Calculated properties

We ran r2SCAN meta-GGA on tetragonal Cu5ZnP (space group No. 123) and found that its dNN(Cu–P) is 2.32 angstrom, its closest Cu–Cu contact distance is 2.56 angstrom and its dNN(Cu–Zn) is 2.56 angstrom.
We ran r2SCAN meta-GGA on PbLuCuS3 (space group Cmcm) and found that its per-atom electron population of the occupied Pb(6s) states is 2.0, its VBM-referenced center of mass of the occupied Pb 6s partial DOS is -7.50 eV, its per-atom electron population of the occupied Pb(6p) states is 1.4, its per-atom electron population of the occupied Lu(5d) states is 2.0, its per-atom electron population of the occupied Lu(4f) states is 14 and its VBM-referenced center of mass of the occupied Lu 4f partial DOS is -4.48 eV.
We ran r2SCAN+U+rVV10 on Cs2WCl4F2 (space group C2/m) and found that its EFG tensor eigenvalue Vzz for Cs is 4.54 ×10²¹ V/m², its ηQ(Cs) is 0.78, its magnitude of CQ(Cs) is 0.376 MHz, its highest ν_NQR(Cs) is 0.075 MHz, its EFG tensor eigenvalue Vzz for W is 33.6 ×10²¹ V/m² and its ηQ(W) is 0.23.
We ran r2SCAN meta-GGA on tetragonal LaIr3P (space group No. 107) and found that its real permittivity ε′ at 633 nm is -2.3 and its imaginary part of the dielectric function at 633 nm is 24.
When MgMnVF6 (space group P42nm) is calculated with r2SCAN+U, the site-resolved magnetic moment (Mn) is 4.25 Bohr magnetons and the site-resolved magnetic moment (V) is -2.28 Bohr magnetons.
When monoclinic La2TaMoN5 (space group No. 4) is calculated with r2SCAN meta-GGA, the average volume per atom is 14.3 A^3/atom.
We ran r2SCAN+rVV10 on K4NpPu3S8 (space group R-3m) and found that its magnetization is 0.52 T.
We ran r2SCAN meta-GGA on rhombohedral BaLa3(BO3)4 (space group No. 155) and found that its density of electronic states at εF is 0.54 per eV per atom.
We ran HSE06 hybrid DFT on NaTlHgS2 (space group C2/m) and found that its theoretical electronic band gap is 1.59 eV.
When rhombohedral Fe6CoGe (space group No. 166) is calculated with r2SCAN meta-GGA, the modulus of rigidity is 70.0 GPa, the Young's modulus (Y) is 185 GPa, the transverse contraction ratio is 0.32, the theoretical density is 8.20 g/cm^3, the bulk modulus of elasticity is 169 GPa and the AU is 3.1.
We ran r2SCAN meta-GGA on monoclinic CsRbGeO2S (space group No. 12) and found that its mean Bader basin volume V_Bader of Cs is 36.9 Å3, its mean Bader basin volume V_Bader of Rb is 27.6 Å3, its mean Bader basin volume V_Bader of Ge is 10.2 Å3, its mean Bader basin volume V_Bader of O is 19.1 Å3 and its mean Bader basin volume V_Bader of S is 35.9 Å3.
We ran r2SCAN meta-GGA on TaFeRhPt (space group Pmmm) and found that its mean Bader basin volume V_Bader of Ta is 12.5 Å3, its mean Bader basin volume V_Bader of Fe is 11.0 Å3, its mean Bader basin volume V_Bader of Rh is 15.8 Å3 and its mean Bader basin volume V_Bader of Pt is 18.4 Å3.